- LiCu3HfS4 (P-43m): r2SCAN enthalpy of formation -0.94 eV atom⁻¹
- Rb2Ni9In11 (R-3m): r2SCAN enthalpy of formation -0.21 eV atom⁻¹
- Na2Li4Au3Sn3 (P3m1): r2SCAN+rVV10 enthalpy of formation -0.45 eV atom⁻¹
- Ni3Th9O16 (P-3m1): r2SCAN enthalpy of formation -3.60 eV atom⁻¹